DFT results

We ran r²SCAN on TiPd₅Cu₄ (P4/mmm, No. 123) and found that its colour CIELAB (L*) is 82, its colour CIELAB (a*) is 1, its colour CIELAB (b*) is 6 and its colour CIELAB (C*) is 6.

When Hf₂Zn₂Ga (Cmmm, No. 65) is calculated with r²SCAN, the plasma frequency is 3.56 eV, the rms Fermi velocity is 4.59 ×10⁵ m/s, the resistivity times mean free path is 18.9 ×10⁻¹⁶ Ω m², the lowest plasma frequency is 3.26 eV, the highest plasma frequency is 4.05 eV and the resistivity times mean free path along best axis is 14.4 ×10⁻¹⁶ Ω m².

We ran HSE on BaSc₂As₂O (P4/mmm, No. 123) and found that its theoretical band gap is 0.0 eV.

We ran r²SCAN on Ca₄ScTa₃N₈ (R-3m, No. 166) and found that its states at the Fermi level per eV per atom of its element (Ca 3d) is 0.13, its states at the Fermi level per eV per atom of its element (Sc 3d) is 0.11, its states at the Fermi level per eV per atom of its element (Ta 5d) is 0.52 and its states at the Fermi level per eV per atom of its element (N 2p) is 0.081.

When Ag₄SnP₁₀ (R3m, No. 160) is calculated with HSE, the theoretical band gap is 0.0 eV.

When MgZnSe₂ (Pna2₁, No. 33) is calculated with r2SCAN+rVV10, the elastic constant (C44) is 19.1 GPa, the elastic constant (C55) is 17.9 GPa and the elastic constant (C66) is 21.2 GPa.

When Ba₂Cu₁₅Zn₂ (R-3m, No. 166) is calculated with r²SCAN, the nearest neighbours (Cu–Cu) is 2.48 Å, the nearest neighbours (Zn–Zn) is 2.49 Å and the nearest neighbours (Ba–Cu) is 3.18 Å.

We ran r²SCAN on Fe4Pd15Ag (P4/mmm) and found that its resistivity times mean free path along worst axis is 15.0 ×10⁻¹⁶ Ω m² and its spin polarisation of current is 60 %.

We ran r²SCAN on Cs₂MgGeO₄ (Pc, No. 7) and found that its energy above hull is 0.0 meV/atom, its cohesive energy is 4.46 eV/atom and its density is 4.82 g/cm³.

We ran r²SCAN on Ca₂CoZnN (P4/mmm, No. 123) and found that its volume is 18 Å³ per atom.

When Zr₂Rh₄Ir₂B (I4/mmm, No. 139) is calculated with r²SCAN, the unscreened plasma energy of free electrons is 4.69 eV, the least unscreened plasma energy over polarisations is 4.59 eV, the lowest plasmon is 23.28 eV, the sunlight absorbed by an opaque piece is 45 %, the daylight through a 10 nm film is 20 % and the width of hyperbolic range is 0.00 eV.

When Pd₄CuGaP (P4/mmm, No. 123) is calculated with r²SCAN, the unscreened plasma energy of free electrons is 5.31 eV, the least unscreened plasma energy over polarisations is 5.00 eV, the lowest plasmon is 17.49 eV, the plasmonic quality −ε1/ε2 at 633 nm is 0.17, the sunlight absorbed by an opaque piece is 39 % and the daylight through a 10 nm film is 23 %.

When Y₃IrO₇ (P2₁/m, No. 11) is calculated with r²SCAN, the sizes of spin moments (with spin-orbit coupling, Ir) is 0.72 μB.

When LaRh2Ga2 (P4/nmm) is calculated with r²SCAN, the nearest neighbours (Rh–Ga) is 2.49 Å and the nearest neighbours (La–Rh) is 3.23 Å.

We ran r²SCAN on Th₂Ni₄ZnSi₃ (P-4m2, No. 115) and found that its states at the Fermi level is 0.65 per eV per atom.

We ran r²SCAN on CsDy2Cu3S5 (Cmcm) and found that its electrons per atom (filled shells, Cs 5p) is 6.0, its band centre from the valence band top (filled shells, Cs 5p) is -8.49 eV, its electrons per atom (filled shells, Dy 5d) is 2.0, its electrons per atom (filled shells, Cu 3d) is 9.7, its band centre from the valence band top (filled shells, Cu 3d) is -1.91 eV and its electrons per atom (filled shells, S 3p) is 4.9.